Compound & Symmetry & System & Functional & Calculated band-gap energy [eV] \\
\hline
BaPb$_3$O$_4$ & Cmmm, No. 65 & - & HSE12 & 1.09 \\
ScZr$_2$As & Cmcm, No. 63 & - & DFT-HSE06 & 0.00 \\
MgMnRu$_2$ & R$\bar{3}$m, No. 166 & +3% (0001) biaxial strain, out-of-plane dimension fixed & DFT-HSE06 & 0.00 \\
SiN2 & Pa-3 & +1.2% biaxial strain in the (001) plane & DD-PBE0 & 6.81 \\
TiVCr & Imma & - & HSEsol & 0.00 \\
Cr$_4$Mg$_2$CAs & P$\bar{3}$m1, No. 164 & - & HISS & 0.00 \\
InGa$_5$P$_2$As$_4$ & P3m1, No. 156 & - & DFT-HSE06 & 0.95 \\
Li$_2$HAsS$_4$ & P1, No. 1 & - & B3LYP & 3.41 \\
LaAu$_2$InO$_4$ & C2/m, No. 12 & - & GW (G₀W₀@r2SCAN) & 2.73 \\
Ca2LaInSi & I4mm & -1% biaxial strain in the (001) plane & r2SCAN+rVV10 & 0.00 \\
ZrTiFe2Ir2In2 & P-4m2 & - & HSE12 & 1.52 \\
W$_2$MoCo$_3$ & Pmm2, No. 25 & at 1.5 gigapascals & DFT-HSE06 & 0.00 \\